Calculated properties

When As substituting for P (5-fold site) in MoP2 (space group Cmc21) (4.17% As) is calculated with DFT-LDA, the density of electronic states g(E) within roughly 0.4 eV on either side of the Fermi level is 0.184 states/eV per atom.
When B2 nickel monoaluminide (space group Pm-3m) is calculated with LDA (VWN), the density of electronic states g(E) within roughly 0.4 eV on either side of the Fermi level is 0.439 states/eV per atom.